First-principles data

Task: estimate the r2SCAN ΔSCF on r2SCAN+rVV10 geometries result for a surface Cu atom (bonded to 9 Cu, and to C of the adsorbate; 0.1 Å above the adsorbate-free surface's top heavy atom; one of 3 alike) beside the adsorbed product of the step AlMe3 → AlMe2* + Me* on bare Cu(111) (coverage 1.14 per nm²) (remark: its lab check passed, but had no case like this; the product may have lower forms).
Answer: core-level Cu 2p3/2 binding energy (from the Fermi level, calibrated to one measured line) 932.62 eV, core-level Cu 2p3/2 binding-energy shift (relative to the substrate's own line) -0.18 eV, initial-state part of the Cu 2p3/2 shift (relative to the substrate's own line) -0.19 eV and final-state (screening) part of the Cu 2p3/2 shift (relative to the substrate's own line) 0.01 eV